1. amorphous HfO2 with 6.7 OH per nm², reaction O-H* + HfCl4 → O-HfCl3* + HCl at a full inhibitor layer of 1,3-dimethylimidazol-2-ylidene (bound by IMe + H* → C5H9N2*; 0.8 per nm²), 1.19 nm² cell, gas at 10 Pa: transition-state theory on optB88-vdW//r2SCAN+rVV10 (remark: not checked against measurements; from a constrained structure, not a true saddle; one patch of a glass that a learned potential made; the products lie above the transition state; with estimated vibrations) log10 of the net turnover frequency in s⁻¹ at 150 °C, neglecting competing reactions -4.2, log10 of the net turnover frequency in s⁻¹ at 250 °C, neglecting competing reactions -0.5, log10 of the net turnover frequency in s⁻¹ at 350 °C, neglecting competing reactions 1.8
2. dried amorphous SiO2, with strained, exposed Si and 1.4 free OH per nm², reaction HfCl4 → HfCl3* + Cl* (opening one of the surface's Si-O bonds), 1.45 nm² cell, gas at 10 Pa: transition-state theory on rev-vdW-DF2//r2SCAN+rVV10 (remark: this method missed its lab check on sticking probabilities; a higher saddle may lie on the way; one patch of a glass that a learned potential made; the slab has a lower form) log10 of the net turnover frequency in s⁻¹ at 150 °C, neglecting competing reactions 4.1, log10 of the net turnover frequency in s⁻¹ at 250 °C, neglecting competing reactions 4.0, log10 of the net turnover frequency in s⁻¹ at 350 °C, neglecting competing reactions 3.6, log10 of the net turnover frequency in s⁻¹ at 450 °C, neglecting competing reactions 3.2
3. bare Cu(111) slab, reaction RuO4 → RuO3* + O* at a full inhibitor layer of butyltrihydroxysilane (bound by Si(nBu)(OH)3 → SiC4H11O3* + ½ H2; 5.4 per nm²), less one molecule per cell,, 1.48 nm² cell, gas at 10 Pa: transition-state theory on r2SCAN+rVV10 (remark: not checked against measurements; from a constrained structure, not a true saddle; the inhibitors move aside, over an unknown barrier; the rate leaves out the wait in a deeper state, so may be far too fast; the reference layer relaxed to a lower form; the top may be a constrained point on the way into the layer; with estimated vibrations) log10 of the net turnover frequency in s⁻¹ at 150 °C, neglecting competing reactions 4.3, log10 of the net turnover frequency in s⁻¹ at 250 °C, neglecting competing reactions 4.2, log10 of the net turnover frequency in s⁻¹ at 350 °C, neglecting competing reactions 3.9
4. bare Ru(0001) slab, reaction CoCp2 → C10H9Co* + H* (by C-H scission; CoCp2 = bis(cyclopentadienyl)cobalt) at a full inhibitor layer of butanethiol (bound by BuSH → C4H9S* + ½ H2; 5.7 per nm²), 1.57 nm² cell, gas at 10 Pa: transition-state theory on optB88-vdW//r2SCAN+rVV10 (remark: not checked against measurements; a structure isn't fully relaxed; from a constrained structure, not a true saddle; the final products' energy is unknown; the inhibitors move aside, over an unknown barrier; with estimated vibrations) log10 of the net turnover frequency in s⁻¹ at 150 °C, neglecting competing reactions -53.7, log10 of the net turnover frequency in s⁻¹ at 250 °C, neglecting competing reactions -43.6, log10 of the net turnover frequency in s⁻¹ at 350 °C, neglecting competing reactions -36.7
5. bare (100) face of TiN, reaction Ru(chd)(CO)3 → Ru(chd)(CO)2* + CO* (Ru(chd)(CO)3 = tricarbonyl(1,3-cyclohexadiene)ruthenium) at a full inhibitor layer of aniline (bound by aniline → C6H6N* + ½ H2; 4.5 per nm²), less one molecule per cell,, 1.78 nm² cell, gas at 10 Pa: transition-state theory on r2SCAN+rVV10 (remark: not checked against measurements; a higher saddle may lie on the way; no saddle was found; the product can fall back, so it assumes a further step that takes 1 s; the products lie above the transition state; with estimated vibrations) log10 of the net turnover frequency in s⁻¹ at 150 °C, neglecting competing reactions -15.8, log10 of the net turnover frequency in s⁻¹ at 250 °C, neglecting competing reactions -15.7, log10 of the net turnover frequency in s⁻¹ at 350 °C, neglecting competing reactions -15.6
6. W(110)-(2×1)-O (0.5 ML, threefold hollow sites), reaction Hf(NMe2)4 → C8H23HfN4* + H* (by C-H scission, on the surface's metal atoms; Hf(NMe2)4 = tetrakis(dimethylamido)hafnium) at a full inhibitor layer of butanethiol (bound by BuSH → C4H9S* + ½ H2; 5.3 per nm²), less one molecule per cell,, 1.70 nm² cell, gas at 10 Pa: transition-state theory on r2SCAN+rVV10 (remark: not checked against measurements; a product has no bond to the surface, and might desorb; assumes that the H is carried off; the reference layer relaxed to a lower form; with estimated vibrations) log10 of the net turnover frequency in s⁻¹ at 150 °C, neglecting competing reactions -23.4, log10 of the net turnover frequency in s⁻¹ at 250 °C, neglecting competing reactions -20.3, log10 of the net turnover frequency in s⁻¹ at 350 °C, neglecting competing reactions -18.2